## Pd-Cu-In compound PdCu<sub>2</sub>In in P4/mmm
PET-OMAD-S (machine-learned potential) results
C<sub>44</sub>: 64.14 GPa
polycrystalline Poisson's ratio ν (Hill average): 0.351
longitudinal wave velocity of the polycrystalline aggregate: 4.388 km s⁻¹
transverse sound velocity v<sub>t</sub> of the polycrystalline aggregate: 2.104 km s⁻¹
Debye temperature (elastic): 290.1 K

## NaScPb<sub>2</sub>O<sub>6</sub> (sodium scandium lead oxide) in R3
MACE-MPA-0 (machine-learned potential) results
C<sub>44</sub>: 47.08 GPa
polycrystalline Poisson's ratio ν (Hill average): 0.285
longitudinal wave velocity of the polycrystalline aggregate: 4.790 km s⁻¹
transverse sound velocity v<sub>t</sub> of the polycrystalline aggregate: 2.628 km s⁻¹
Debye temperature (elastic): 362.9 K

## In<sub>2</sub>GaAlSb<sub>4</sub> (indium gallium aluminum antimonide) in P-4m2
LDA results
C<sub>44</sub>: 33.82 GPa
polycrystalline Poisson's ratio ν (Hill average): 0.277
Vickers hardness predicted by an empirical model: 4.051 GPa
longitudinal wave velocity of the polycrystalline aggregate: 3.983 km s⁻¹
transverse sound velocity v<sub>t</sub> of the polycrystalline aggregate: 2.212 km s⁻¹
Debye temperature (elastic): 234.0 K

## La<sub>2</sub>NiN<sub>2</sub> (lanthanum nickel nitride) in I4/mmm
MACE-MPA-0 (machine-learned potential) results
C<sub>44</sub>: 24.04 GPa
polycrystalline Poisson's ratio ν (Hill average): 0.324
longitudinal wave velocity of the polycrystalline aggregate: 4.545 km s⁻¹
transverse sound velocity v<sub>t</sub> of the polycrystalline aggregate: 2.321 km s⁻¹
Debye temperature (elastic): 301.0 K